Simulation summary

crystal, case, functional, remark, result
"interstitial H impurity at the asymmetric Σ75 grain boundary (3 -4 0)/(2 -11 10) of bcc Mo, misorientation angle 52.2°", "site ranked 24 of 210 from the most stable by a learned potential, 0.67 solute atoms per nm²", r2SCAN, not checked against measurements, "segregation energy, E_seg = E(segregated) − E(most stable site in bulk Mo) -0.63 eV"
bare anatase TiO2(101), "reaction HfCl3* → HfCl2* + Cl* (further dissociation; following HfCl4 → HfCl3* + Cl*; the grafted Hf is bonded to three O of the surface), 1.16 nm² cell", HSE06-D3(BJ)//r2SCAN+rVV10, not checked against measurements, energy barrier 0.08 eV; activation energy of the reverse reaction 0.01 eV